{"compound": "NaAlS2", "space_group": "Pna21", "method": "r2SCAN+rVV10", "formation enthalpy [eV per atom]": -1.4}
{"compound": "Cs3LiF4", "space_group": "C2/m", "method": "DFT-r2SCAN", "ρ [g/cm3]": 4.50, "energy above the lowest-energy combination of other phases [meV/atom]": 12, "E_coh [eV per atom]": 3.82}
{"compound": "Cr3Ga", "space_group": "Pm-3n", "method": "DFT-r2SCAN", "magnetization M [μB per atom]": 0.0}
{"compound": "TiFe2P2", "space_group": "Pnma", "method": "DFT-r2SCAN", "mean atomic volume [A^3/atom]": 12}